| Compound | System | Functional | Remark | Unit-cell parameter a [Å] | Unit-cell edge b [Å] | c [Å] |
|---|---|---|---|---|---|---|
| polar o-ZrO2 with 12.5% of the cations replaced by Gd and 3.12% of the O sites left vacant as compensation | stress-free, one quasi-random Zr28Gd4O62 cell | DFT-HSE06 | not checked against measurements; a more distorted form of the stress-free polar phase is lower | 5.294 | 5.108 | 5.164 |